DFT results

rev-vdW-DF2 predicts that a sheet of WTe2 (two layers, turned 180°, Te over a hollow) has an ionization energy of 4.96 eV.
r²SCAN predicts that a sheet of WSeTe (remark: doubtful) has an ionization energy of 5.46 eV.
PBE0@PBE gives a two-dimensional (2D) nanosheet of H1 Si3 (double layer, interlayer rotation 180°, H–H eclipsed across the interface) an ionization energy of 5.29 eV.
LDA gives a sheet of WSTe (two layers, turned 180°, S over Te) (remark: doubtful) an ionization energy of 3.37 eV.